First-principles data

HSE06 run on cubic ordered In0.25Al0.75As in P-43m, Be substituting for Al, an ordered alloy finished: nearest-neighbor Be-As distance (charge state -1) = 2.32 Å, beryllium displacement from the lattice site in the -1 charge state = 0.00 Å